First-principles data

orthorhombic GeSe, interstitial Mg (Mg<sub>i</sub>) by HSE06 (remark: the guest may have taken a host atom's site; this charge state isn't settled) => distance between Mg and its nearest neighbor Se in the 0 charge state 2.47 Å